DFT results

YHOSe (#11) (-3% biaxial strain parallel to (001)) was studied in WC, where its strain energy equals 12.91 meV atom⁻¹ and its average in-plane normal stress (+ tensile, − compressive) equals -4.208 GPa. YBiO2I2 (#99) (+2% biaxial strain parallel to (001)) was studied in MACE-MPA-0+D3(BJ) (machine-learned potential), where its strain energy equals 7.804 meV atom⁻¹ and its average in-plane normal stress (+ tensile, − compressive) equals 2.527 GPa. Within vdW-DF-cx, RbLi2SbBr6 (#148) (-1.6% biaxial strain parallel to (0001)) is found to have a strain energy of 1.993 meV atom⁻¹ and an average in-plane normal stress (+ tensile, − compressive) of -0.653 GPa. Within WC, hexagonal La2O3 (#164) (-1.5% uniaxial deformation along [1-100]) is found to have a strain energy of 1.326 meV atom⁻¹ and a longitudinal stress in uniaxial tension (+) or compression (−) of -1.760 GPa. ordered CaCuAs0.5Sb0.5 (#187) (+1.2% biaxial strain parallel to (10-10)) was studied in MACE-MPA-0 (machine-learned potential), where its strain energy equals 1.994 meV atom⁻¹ and its average in-plane normal stress (+ tensile, − compressive) equals 1.182 GPa. Within SevenNet-l3i5 (machine-learned potential), lead aluminum niobium oxide (Pb2AlNbO6) (#225) (+3.6% [001]/[110] shear strain) is found to have a strain energy of 4.583 meV atom⁻¹ and a shearing stress (τ) of 3.263 GPa. Within PET-MAD-S 1.6 (machine-learned potential), ordered Ga0.25Al0.75N (#215) (-0.75% biaxial strain parallel to (001)) is found to have a strain energy of 1.032 meV atom⁻¹ and an average in-plane normal stress (+ tensile, − compressive) of -2.174 GPa. A15 Nb3Ge (Pm-3n) (+3% uniaxial strain along [001]) was studied in WC (remark: doubtful), where its strain energy equals 5.703 meV atom⁻¹. WAlO4 (Cmmm) (+2% biaxial strain in the (001) plane) was studied in PET-OMAD-S (machine-learned potential), where its strain energy equals 11.89 meV atom⁻¹ and its average in-plane normal stress (+ tensile, − compressive) equals 9.230 GPa. Within GFN1-xTB (tight binding), omega-phase Ti (+2.4% uniaxial deformation along [1-100]) is found to have a strain energy of 5.576 meV atom⁻¹ and a longitudinal stress in uniaxial tension (+) or compression (−) of 3.231 GPa. La3CuSnSe7 (P63) (+2.4% biaxial strain in the (0001) plane) was studied in MACE-MPA-0 (machine-learned potential), where its strain energy equals 6.120 meV atom⁻¹ and its average in-plane normal stress (+ tensile, − compressive) equals 1.592 GPa. indium sulfide (InS) (#58) (+1% biaxial strain parallel to (001)) was studied in DFT (r2SCAN), where its strain energy equals 1.313 meV atom⁻¹ and its average in-plane normal stress (+ tensile, − compressive) equals 0.825 GPa. Within DFT (r2SCAN), InAlPAs (Pmm2) (-3.6% biaxial strain in the (010) plane, other dimensions held) is found to have a strain energy of 36.72 meV atom⁻¹ and an average in-plane normal stress (+ tensile, − compressive) of -7.230 GPa. ordered Ga0.75Al0.25P0.5As0.5 (#160) (+3% biaxial (11-20) strain at constant perpendicular cell length) was studied in DFT (r2SCAN), where its strain energy equals 22.48 meV atom⁻¹ and its average in-plane normal stress (+ tensile, − compressive) equals 5.221 GPa. Within EAM (force field), the Ta-Co compound Ta2Co (#140) (+1% biaxial strain parallel to (110)) is found to have a strain energy of 2.419 meV atom⁻¹ and an average in-plane normal stress (+ tensile, − compressive) of 2.443 GPa. PoO2 (#225) (+2% biaxial strain parallel to (001)) was studied in DFT (PBEsol), where its strain energy equals 12.39 meV atom⁻¹ and its average in-plane normal stress (+ tensile, − compressive) equals 7.170 GPa. Within SevenNet-l3i5 (machine-learned potential), Mg2SiO4 (#164) (+1.2% uniaxial deformation along [1-100]) is found to have a strain energy of 0.555 meV atom⁻¹ and a longitudinal stress in uniaxial tension (+) or compression (−) of 1.346 GPa. Al3NPAs (#156) (+2% [1-100] uniaxial strain, lateral dimensions fixed) was studied in PET-OMAD-S (machine-learned potential), where its strain energy equals 2.562 meV atom⁻¹ and its longitudinal stress in uniaxial tension (+) or compression (−) equals 2.259 GPa. Ga3AlN4 (I-42m) (+2.4% biaxial strain in the (001) plane, other dimensions held) was studied in DFT (r2SCAN), where its strain energy equals 16.57 meV atom⁻¹ and its average in-plane normal stress (+ tensile, − compressive) equals 9.668 GPa. zinc-blende HgTe (+2% [111] uniaxial strain, lateral dimensions fixed) was studied in Stillinger-Weber (force field), where its strain energy equals 2.722 meV atom⁻¹ and its longitudinal stress in uniaxial tension (+) or compression (−) equals 1.284 GPa. Te (#152) (+1% uniaxial deformation along [0001]) was studied in DFT (PBEsol) (remark: doubtful: it relaxed to a cell whose proportions differ from the given one's by over 8%), where its strain energy equals 0.548 meV atom⁻¹ and its longitudinal stress in uniaxial tension (+) or compression (−) equals 0.562 GPa. ordered In0.8Ga0.2Sb (#44) (-2.4% biaxial strain parallel to (001)) was studied in DFT (LDA), where its strain energy equals 8.361 meV atom⁻¹ and its average in-plane normal stress (+ tensile, − compressive) equals -1.776 GPa. TeS2 (C2) (+2.25% shear strain between [001] and [010]) was studied in r2SCAN+D3(BJ) (remark: doubtful: it relaxed to a cell whose proportions differ from the given one's by over 8%), where its strain energy equals 0.986 meV atom⁻¹ and its shearing stress (τ) equals 0.516 GPa. indium tin fluoride (InSnF5) (#71) (-1.5% biaxial strain parallel to (001)) was studied in DFT (PBEsol), where its strain energy equals 3.048 meV atom⁻¹ and its average in-plane normal stress (+ tensile, − compressive) equals -1.679 GPa.